Calculated properties

compound & case & theory & remark & result \\
\hline
SiO₂(101) surface (α-cristobalite) bearing 4.9 OH/nm² as single silanols & reaction O-Co(iPr-amd)* + H2 → O-CoH* + HiPr-amd (co-reactant's ligand exchange; following O-H* + Co(iPr-amd)2 → O-Co(iPr-amd)* + HiPr-amd; the grafted Co is bonded to one O and one OH of the surface; iPr-amd = N,N'-diisopropylacetamidinato), 1.63 nm² cell & RPBE//r²SCAN+rVV10 & r2SCAN+rVV10 missed its lab check on barriers; the reference surface isn't in its lowest form; the reference surface relaxed to a lower form & energy barrier measured from the adsorbed state 0.60 eV; E_TS − E(separated reactants) 0.66 eV; reverse barrier from the adsorbed products 0.56 eV; max(E_j − E_i) over all states i and later states j of the reaction path, including the desorbed state 0.66 eV \\
β-Si₃N₄(0001) slab capped with 6.0 NH₂/nm² and 6.0 NH/nm² & etch step (*N)2(*NH)Si(CH3) + HF(g) + H2O(g) → (*N)2SiF(CH3)···*NH2 + H2O(g) (HF adding across the Si-N back bond (to *NH), with H2O as the proton's relay), 1.50 nm² cell & HSE06-D3(BJ)//r²SCAN+rVV10 with a CCSD(T) cluster correction & r2SCAN+rVV10 missed its lab check on barriers; a proton is already shared or passed in the adsorbed state & E_act (measured from the beginning of the reaction pathway) 1.36 eV \\
Cl-passivated Ge(001)-(2×1) & reaction AsH3(g) + Cl* → AsH2* + HCl(g) (exchange with a surface group; the two bonds swap partners) at a surface Ge atom, 2.56 nm² cell & RPBE//r²SCAN+rVV10 & not checked against measurements; a higher saddle may lie on the way; the saddle covers only a later part of the step & energy barrier measured from the adsorbed state 1.29 eV; E_TS − E(separated reactants) 1.40 eV; max(E_j − E_i) over all states i and later states j of the reaction path, including the desorbed state 1.40 eV \\